Simulation summary

vapor-phase oxidative addition (OA) step MoCl₄ + N₂H₄ → Mo(NH₂)₂Cl₄ by ωB97M-V//ωB97X-D3(BJ) (remark: this method missed its lab check on activation energies; DFT didn't confirm the whole path; spin-contaminated) → transition-state enthalpy at 298 K (relative to the separated reactants, singlet path, step 1 of 2) -39.8 kJ/mol
gas-phase ligand-exchange reaction WCl₆ + AlH₃ → WHCl₅ + AlH₂Cl by CCSD(T)//ωB97X-D3(BJ) (remark: not checked against measurements; part of the path wasn't followed, so the barrier may be higher; its basis overbinds saddles with such heavy atoms, so the barrier is probably too low) → transition-state enthalpy at 298 K (relative to the separated reactants, singlet path) 12.6 kJ/mol